Computed values

DFT (r2SCAN) gives Sc2O2Te (No. 164) a DOS near EF (about ±0.2 eV) of 0.051 states/eV per atom, a G_VRH of 66.38 GPa, a Young's modulus (Voigt–Reuss–Hill average) of 167.8 GPa, a c11 of 190.2 GPa, a c12 of 75.88 GPa and a c13 of 78.92 GPa.